Calculated properties

AgZnInSe3 (space group Cm)
functional: r²SCAN+rVV10
bulk modulus B: 58 GPa

Hg₂GeSiAs₄ (space group I-4, #82)
functional: r²SCAN+rVV10
bulk modulus B: 67 GPa

BiSe₂ (space group C2/m, #12)
functional: r²SCAN+rVV10
bulk modulus B: 32 GPa

NiLa₂ (space group C2/m, #12)
functional: DFT (r2SCAN)
bulk modulus B: 33 GPa